Simulation summary

[PBEsol] SnZrBa₂O₆ (#123): a-axis lattice constant = 4.163 Å, unit-cell parameter c = 8.256 Å
[PBEsol] CdHgSSe (P3m1), (11-20) surface, 6.5 Å film: E_vac − E_VBM = 5.8 eV
[r²SCAN] Hg₂K, (110)-oriented film, about 11 Å thick, with In for the outermost Hg: near-Fermi-level density of states (DOS, window half-width ≈ 0.2 eV) = 0.543 states/eV per atom
[r²SCAN] (112̄0)-oriented O3-type CrNaS₂ surface, 5.3 Å film: highest spin magnetic moment among all atomic sites = 3.137 μB